First-principles data

[TASK on r2SCAN+rVV10 geometries] 2H-WSe2 (P63/mmc) with N on 6.25% of the Se sites (2.0×10²¹ cm⁻³), bulk layered crystal, periodic array of neutral dopants, at the undoped r2SCAN+rVV10 lattice, no spin-orbit coupling (remark: not checked against measurements; its carriers are neither clearly free nor bound): energy of the conduction valley at 0.25 of the way from K to H relative to the band edge (undoped host) = 0.097 eV, change on doping in the energy of the conduction valley at 0.25 of the way from K to H relative to the band edge = -0.301 eV, depth of the valence valley at K below the valence band edge (undoped host) = 0.222 eV
[r2SCAN on r2SCAN+rVV10 geometries] 2H-phase MoSe₂ (P63/mmc) with 6.25% substitution of N for Se (dopant density 2.0×10²¹ cm⁻³), non-SOC calculation, bulk layered phase, ordered array of charge-neutral dopants, undoped lattice constants from r2SCAN+rVV10 (remark: not checked against measurements; its carriers are neither clearly free nor bound): energy of the conduction valley at 0.25 of the way from K to H relative to the band edge (undoped host) = 0.179 eV, change on doping in the energy of the conduction valley at 0.25 of the way from K to H relative to the band edge = -0.304 eV, depth of the valence valley at K below the valence band edge (undoped host) = 0.322 eV
[HSE06 on r2SCAN+rVV10 geometries] 2H-MoSe₂:Nb (P63/mmc, [Nb] = 6.7×10²⁰ cm⁻³, 4.17% of Mo sites), non-SOC calculation, bulk layered phase, ordered array of charge-neutral dopants, undoped lattice constants from r2SCAN+rVV10 (remark: not checked against measurements): energy of the conduction valley at 0.25 of the way from K to H relative to the band edge (undoped host) = 0.170 eV, change on doping in the energy of the conduction valley at 0.25 of the way from K to H relative to the band edge = 0.011 eV, depth of the valence valley at K below the valence band edge (undoped host) = 0.272 eV, change on doping in the depth of the valence valley at K below the valence band edge = -0.025 eV
[TASK on r2SCAN+rVV10 geometries] 2H-WS2 (P63/mmc) with Nb on 2% of the W sites (3.7×10²⁰ cm⁻³), bulk layered crystal, periodic array of neutral dopants, at the undoped r2SCAN+rVV10 lattice, no spin-orbit coupling (remark: not checked against measurements): energy of the conduction valley at 0.25 of the way from K to H relative to the band edge (undoped host) = 0.022 eV, change on doping in the energy of the conduction valley at 0.25 of the way from K to H relative to the band edge = 0.012 eV